| crystal | case | functional | remark | solute segregation energy to the energetically preferred site from a substitutional site in bulk NiSi2 (negative if bound) [eV] |
|---|---|---|---|---|
| Cl on the Ni sublattice at the Σ5 (210)[001] symmetric tilt GB of NiSi2 with the fluorite structure | one segregated atom for every 1.30 nm² of boundary | DFT (PBEsol) | not checked against measurements; the solute relaxes over 1 Å off that site | -3.14 |